crystal, system, method, remark, result
Sn-O bond breaking by HF(aq) in SnO2 modeled as a Sn(OH)3-OSn(OH)3 cluster, "1 further explicit water, etchant at 1 mol/L, a path on which the metal first binds the new group", PBE0-D3(BJ)/SMD//B3LYP-D4, "this method missed its lab check; includes the metal's uptake of water; the metal may hold too few waters; forms with a further bridge, which can be much lower, were left out", "Gibbs energy change ΔG for forming the prereaction complex from the separated reactants at 25 °C -4.7 kJ mol⁻¹; free energy of TS1 (Sn–F formation with H transfer) relative to the isolated reactants at 25 °C 4.0 kJ mol⁻¹; ΔG(separated reactants → intermediate) at 25 °C, with the bond still intact and a new ligand other than water on the metal -50.2 kJ mol⁻¹; Gibbs energy at 25 °C of the second transition state, where the tin–oxygen bond breaks, referenced to infinitely separated reactants -2.8 kJ mol⁻¹; free energy of the product complex with respect to the isolated reactants at 25 °C -5.7 kJ mol⁻¹"
"initially bare bixbyite In2O3(111), after adsorbing 4.5 H per nm²", 1.78 nm² cell, r2SCAN+rVV10, "a rebuilt layer, which a real surface needn't reach; electrons probably enter the slab's conduction band, so it's sensitive to the cell and method; from a provisional projection", "ICOHP_avg,before of retained O–In back bonds for surface O that ends up bonded to 1 added H -4.15 eV; average O-In back-bond ICOHP after surface modification (unbroken bonds, surface O with 1 added H) -2.76 eV"
gas-phase reaction [Ag(OEt)]2 → 2 Ag(OEt), -, ωB97M(2)//PBE0-D3(BJ), not checked against measurements, dissociation enthalpy ΔH at 298 K 185.2 kJ mol⁻¹
"nitrogen incorporated in place of oxygen in an amorphous oxide of In, Ga and Zn in the atomic ratio 1:2:1", "mean over sites, Fermi level at the conduction band minimum, against ½N2 and ½O2", HSE06 (relaxed in HSE06), "a learned potential made the glass; not checked against measurements, and a related check on crystals missed", formation energy in charge state +1 5.61 eV; formation energy in charge state 0 4.60 eV; formation energy in charge state -1 3.60 eV
reaction AlH2(Cp)* → AlH2* + (Cp)* on Al/Ir-terminated IrAl(110), -, harmonic transition-state theory on RPBE//rev-vdW-DF2, "a bond is so stretched that an adsorbate may be little more than its pieces; the barrier may be far too high, as the path may not begin at the reactant's lowest pose", "log10 k_fwd (s⁻¹) at 200 °C -5.0; log10 k_fwd (s⁻¹) at 300 °C -1.9; log10 k_fwd (s⁻¹) at 400 °C 0.2; log₁₀(k_−1/s⁻¹), reverse step, per site with θ = 1 for each reacting adsorbate, T = 300 °C -2.4"
hexagonal GaN, "P_N center, net spin moment: 1 μB for charge +1, 0 μB for charge 0", HSE06, such energies were too low in their lab check, "photon energy of vertical emission on electron capture at charge +1, if radiative 2.63 eV; vertical absorption energy for exciting a valence band electron to the defect at charge +1 0.59 eV"
the gas-phase dissociative ionization e⁻ + FeS2 → FeS + S⁺ + 2 e⁻, -, PBE0-D3(BJ)//ωB97X-D3(BJ), not checked against measurements; a ground state's spin is unsure, 0 K thermochemical threshold energy 13.27 eV
gas-phase reaction VI → V + I, -, ωB97M-V//PBE0-D3(BJ), a ground state's spin is unsure, bond dissociation energy at 298 K (as an enthalpy) 279.3 kJ mol⁻¹; Gibbs free energy change of the reaction at 298 K and 1 bar 253 kJ mol⁻¹; Gibbs free energy change of the reaction at 500 K and 1 bar 234 kJ mol⁻¹; Gibbs free energy change of the reaction at 700 K and 1 bar 215 kJ mol⁻¹